MnRuGe [P-62m, hexagonal] by r²SCAN -> Mn 3d projected DOS at the Fermi level (states/eV per Mn atom) 0.19, Ru 4d projected DOS at the Fermi level (states/eV per Ru atom) 0.49, Ge 4s projected DOS at the Fermi level (states/eV per Ge atom) 0.044, Ge 4p projected DOS at the Fermi level (states/eV per Ge atom) 0.18
BaCaSn [P-62m, hexagonal] by r²SCAN -> mean Bader atomic volume of barium 32.8 Å^3, mean Bader atomic volume of calcium 18.7 Å^3, mean Bader atomic volume of tin 63.4 Å^3
half-Heusler YPdBi [F-43m] by r²SCAN -> n(Bi 6p) per atom summed over filled states 3.7, barycentre of the filled part of the Bi 6p band referenced to the valence band edge E$_{v}$ -3.18 eV
C$_{24}$H$_{14}$ [P2$_{1}$/c, monoclinic] by HSE -> computed electronic band gap 1.3 eV